First-principles data

Formula & Symmetry & System & Method & Remark & Result & lab value \\
\hline
monoclinic FePtNi$_{2}$ & P2/m & - & SevenNet-0 (machine-learned potential) & - & formation energy -0.04 eV per atom & - \\
rhombohedral ordered Hg$_{0.5}$Zn$_{0.5}$Te$_{0.25}$S$_{0.25}$Se$_{0.5}$ & R3m & 1 + 1 superlattice & SevenNet-l3i5 (machine-learned potential) & - & elastic constant C44 13.62 GPa & - \\
monoclinic Ag$_{2}$CuAuPd$_{2}$Sn$_{2}$ & Pm & 2 + 2 superlattice & GGA-PBEsol & - & density 11.59 g/cm³; mean distance to the nearest neighbour 2.787 Å; lattice constant a 4.919 Å; lattice constant b 4.627 Å; lattice constant c 11.67 Å; β of the conventional cell 90.15 ° & - \\
SnS$_{2}$ & - & atomically thin sheet, two layers, parallel, S over S & PBE+D3(BJ) & - & lattice constant a 3.658 Å; mean distance to the nearest neighbour 2.582 Å; height between the outermost atoms 9.566 Å; spacing of the two layers' centres 6.595 Å & - \\
orthorhombic AlGaNAs & Pmm2 & - & GGA-PBEsol & - & density of states within about 0.4 eV of the Fermi level 0.163 states/eV per atom & - \\
WSTe & - & atomically thin sheet, two layers, parallel, S over Te & HSE06 hybrid DFT & doubtful & ionization energy 3.38 eV & - \\
Cd2PCl & - & sheet, two layers, parallel, Cd over Cd & PBE+D3(BJ) & doubtful & work function 4.53 eV & - \\
RbNaLi2Se4 & P-6m2 & 1 + 1 superlattice & PET-OMAD-S+D3(BJ) (machine-learned potential) & - & formation energy -0.74 eV per atom & - \\
Bi$_{2}$S$_{3}$ & - & atomically thin sheet & SCAN & doubtful: it includes the strain energy of another functional's geometry & formation energy -0.31 eV per atom & - \\
MoVS4 & P-6m2 & - & vdW-DF-cx & doubtful: it includes the strain energy of another functional's geometry & formation energy -1.15 eV per atom & - \\
hexagonal Ni$_{2}$SnBi & P$\bar{6}$m2 & 1 + 1 superlattice & MACE-MPA-0 (machine-learned potential) & - & elastic Debye temperature 258.8 K & - \\
InGaSTe & - & sheet, two layers, turned 180°, S over a hollow & HSE06 hybrid DFT & - & calculated smallest direct gap 1.741 eV & - \\
tetragonal V$_{6}$NiSi & P$\bar{4}$m2 & 2 + 2 superlattice & GGA-PBE & doubtful: it includes the strain energy of another functional's geometry & formation energy -0.30 eV per atom & - \\
CoBr$_{2}$ & - & atomically thin sheet, two layers, turned 180°, Br over a deeper Br & rev-vdW-DF2 & doubtful: the run may have ended in a false, metastable or unconverged electronic or spin state & ionization energy 6.02 eV & - \\
Pb2GeSn & P3m1 & - & GGA-PBEsol & doubtful: it includes the strain energy of another functional's geometry & formation energy 0.25 eV per atom & - \\
HfTiSiGe & Pm & - & PET-MAD-S 1.6 (machine-learned potential) & - & bulk modulus 130 GPa & - \\
CsCl-type TaMo & - & 1 + 1 superlattice & PET-MAD-S 1.6 (machine-learned potential) & - & volume 16.8 Å³ per atom & - \\
orthorhombic Ti$_{2}$PdPtGeSi & Pmm2 & 1 + 1 superlattice & PET-MAD-S 1.6+D3(BJ) (machine-learned potential) & - & formation energy -0.82 eV per atom & - \\
rhombohedral Bi$_{2}$ScFeO$_{6}$ & R3 & 2 + 2 superlattice & DFT-LDA & - & formation energy -1.95 eV per atom & - \\
trigonal InGa$_{2}$P$_{3}$ & P3m1 & - & PW91 & - & volume 22.9 Å³ per atom & - \\
L21 Co$_{2}$MnTi & - & - & PET-OMat-S (machine-learned potential) & - & volume 12.5 Å³ per atom & - \\
SiSSe & - & atomically thin sheet, two layers, parallel, Se over S & DFT-LDA & - & calculated smallest direct gap 1.000 eV & - \\
Al3PSbAs & Pmm2 & 1 + 1 superlattice & MACE-MPA-0 (machine-learned potential) & - & bulk modulus 74 GPa & - \\
hexagonal NiPd & P$\bar{6}$m2 & 1 + 1 superlattice & PET-OMat-S (machine-learned potential) & - & shear modulus (Hill average) 55.27 GPa; Young's modulus (Hill average) 150.3 GPa; highest zone-centre vibration of the computed cell 245.1 cm⁻¹; Poisson's ratio (Hill average) 0.360; longitudinal speed of sound in a polycrystal 4.953 km/s; transverse speed of sound in a polycrystal 2.317 km/s & - \\
BiAsSe$_{2}$Te & - & atomically thin sheet, two layers, turned 180°, Te over Se & HSEsol & doubtful & electron affinity 5.36 eV & - \\
AlInGa2Sb4 & P3m1 & 2 + 2 superlattice & GGA-PBEsol & - & volume 30.2 Å³ per atom & - \\
monoclinic Cu$_{2}$OSe & C2 & - & MS2 & doubtful: it includes the strain energy of another functional's geometry & formation energy -0.19 eV per atom & - \\
trigonal CoPt$_{2}$Cu$_{3}$ & P3m1 & - & GGA-PBEsol & - & formation energy -0.02 eV per atom & - \\
tetragonal AgCuNiIn & P4/mmm & 2 + 2 superlattice & MACE-MPA-0 (machine-learned potential) & - & volume 15.3 Å³ per atom & - \\
GaSe & - & atomically thin sheet & HSE06 hybrid DFT & - & ionization energy 6.34 eV & - \\
PtSe2 & - & sheet, two layers, parallel, Se over Se & PBE+D3(BJ) & - & calculated band gap 0.81 eV & - \\
cubic LaGaO$_{3}$ & Pm$\bar{3}$m & - & GGA-PBEsol & - & density 7.374 g/cm³; mean distance to the nearest neighbour 2.093 Å; lattice constant a 3.866 Å; mean distance from Ga to its 6 nearest neighbours 1.933 Å & LaGaO3 (perovskite, Pnma): density = 7.208 g/cm³ (from unit-cell volume) \\